Calculated properties

With r2SCAN, from the optical spectrum, we obtain for ReVFeSr₃O₉ (space group No. 164) a plasma energy of the free electrons of 2.38 eV.

Calculations on the lithium zinc molybdenum nitride Li₆Zn₅Mo₁₁N₂₂ (space group No. 156) with r2SCAN+rVV10, from the optical spectrum yield a plasma energy of the free electrons of 3.04 eV.